1. O₆ScSr₂Te (R3̄): DFT (r2SCAN) partial DOS of Sr 4d states at EF per eV and Sr atom 0.012, partial DOS of Sc 3d states at EF per eV and Sc atom 0.27, partial DOS of Te 5s states at EF per eV and Te atom 0.88, partial DOS of Te 5p states at EF per eV and Te atom 0.012, partial DOS of O 2p states at EF per eV and O atom 0.26
2. C₂₀H₁₈F₄N₂NiO₆ (P1̄): r2SCAN+rVV10 energy above the convex hull 294 meV/atom, crystal binding energy relative to isolated atoms 4.96 eV/atom, crystallographic density Dx 1.71 g/cm3
3. K₂LiPS₄ (Fddd): r2SCAN+rVV10 energy above the convex hull 55 meV/atom, crystal binding energy relative to isolated atoms 3.53 eV/atom, crystallographic density Dx 2.01 g/cm3
4. LiBaLuS3 (Cmcm): DFT (r2SCAN) electron effective mass m* 0.47 m_0
5. Ba6PtAgAu (P-31c): DFT (r2SCAN) DOS(EF) 0.51 per eV per atom
6. Gd₂O₇TaY (Cmcm): DFT (r2SCAN) energy above the convex hull 17 meV/atom, crystal binding energy relative to isolated atoms 7.28 eV/atom, crystallographic density Dx 7.77 g/cm3, energy of formation including the spin-orbit interaction -3.642 eV/atom
7. Dy₃PaS₈Tl₃ (R3̄m): r2SCAN+rVV10 formation energy from the elements -1.7 eV/atom
8. BiLa₃Sb₂ (Immm): r2SCAN+rVV10 electronic density of states N(EF) with SO coupling 0.12 per eV per atom
9. Y3VB7 (Cmcm): DFT (r2SCAN) partial DOS of Y 4d states at EF per eV and Y atom 0.43, partial DOS of V 3d states at EF per eV and V atom 0.77, partial DOS of B 2p states at EF per eV and B atom 0.11
10. BrCl₅Rb₂Si (I4mm): r2SCAN+rVV10 average QTAIM charge of Rb 0.87 e, average QTAIM charge of Si 2.79 e, average QTAIM charge of Br -0.68 e, average QTAIM charge of Cl -0.77 e
11. Hf₂Rh₃Zn₂ (C2/m): DFT (r2SCAN) average QTAIM charge of Hf 1.71 e, average QTAIM charge of Rh -1.16 e, average QTAIM charge of Zn 0.04 e
12. As₂Ge₃Te₆ (R3̄m): r2SCAN+rVV10 Vzz(As) -0.73 ×10²¹ V/m², ηQ(As) 0.00, absolute value of the nuclear quadrupole coupling constant of arsenic 5.52 MHz, highest As NQR frequency 2.76 MHz
13. RuTaZn (Cmcm): DFT (r2SCAN) free-carrier plasma energy without interband screening 5.04 eV, lowest unscreened intraband plasma energy over electric-field directions 3.31 eV, lowest bulk plasmon energy 16.68 eV, solar absorptance αs (opaque) 46 %, luminous transmittance of a 10 nm thick film 23 %, width of the photon-energy range with hyperbolic dispersion 0.00 eV
14. HfIn₃Zr₂ (Cmmm): DFT (r2SCAN) plasma energy ħω_p 4.73 eV, square root of the mean-square Fermi velocity 5.74 ×10⁵ m/s, product of electrical resistivity ρ and carrier mean free path λ 13.1 ×10⁻¹⁶ Ω m², smallest intraband plasma frequency 4.16 eV, largest intraband plasma frequency 5.04 eV, figure of merit ρλ along the optimal transport axis 11.5 ×10⁻¹⁶ Ω m²
15. K₃Np₂S₆Tl (C2/m): r2SCAN+rVV10 average QTAIM charge of K 0.81 e, average QTAIM charge of Tl 0.54 e, average QTAIM charge of Np 2.03 e, average QTAIM charge of S -1.17 e
16. cubic Ag2O (Pn-3m): DFT (r2SCAN) m*_DOS (electrons) 0.52 m_0, effective density of states for electrons at T = 300 K 9.5e+18 cm^-3, CB1–CB2 separation 2.23 eV, hole eff. mass 1.1 m_0, density of states effective mass of holes 2.6 m_0, effective density of states for holes at T = 300 K 1e+20 cm^-3
17. AgAu₂Te₄ (I4₁/a): r2SCAN+rVV10 free-carrier plasma energy without interband screening 2.07 eV, lowest unscreened intraband plasma energy over electric-field directions 1.13 eV, lowest bulk plasmon energy 14.58 eV, solar absorptance αs (opaque) 48 %, luminous transmittance of a 10 nm thick film 23 %, width of the photon-energy range with hyperbolic dispersion 0.00 eV
18. CsAgTiCl6 (P312): r2SCAN+rVV10 computed Eg^dir 1.38 eV
19. Ag₂Rb₂Te₄Th (C2/m): r2SCAN+rVV10 Rb 4p electron count per atom (filled states) 6.0, Rb 4p-band center vs. VBM (occupied states) -11.61 eV, Ag 4d electron count per atom (filled states) 9.9, Ag 4d-band center vs. VBM (occupied states) -4.11 eV, Th 6d electron count per atom (filled states) 2.4, Th 5f electron count per atom (filled states) 0.6
20. P₂Ru₄Y (P4₂/mnm): DFT (r2SCAN) free-carrier plasma energy without interband screening 2.90 eV, lowest unscreened intraband plasma energy over electric-field directions 2.69 eV, lowest bulk plasmon energy 20.90 eV, solar absorptance αs (opaque) 41 %, luminous transmittance of a 10 nm thick film 15 %, width of the photon-energy range with hyperbolic dispersion 0.00 eV
21. CuF₅Tl (C2/c): DFT (r2SCAN) hole effective mass along a* 2.5 m_0, mh* along c 6.9 m_0, b-axis hole effective mass 24 m_0
22. As₂Na₈Se (C2/m): r2SCAN+rVV10 average QTAIM charge of Na 0.78 e, average QTAIM charge of As -2.28 e, average QTAIM charge of Se -1.72 e
23. FrTaF6 (R-3): DFT (r2SCAN) Vzz(Fr) 12.1 ×10²¹ V/m², ηQ(Fr) 0.00, Vzz(Ta) -3.90 ×10²¹ V/m², ηQ(Ta) 0.00, absolute value of the nuclear quadrupole coupling constant of tantalum 299 MHz, highest Ta NQR frequency 64.1 MHz
24. Ba4GdIr3O12 (C2/m): DFT (r2SCAN) computed band-gap energy 0.0 eV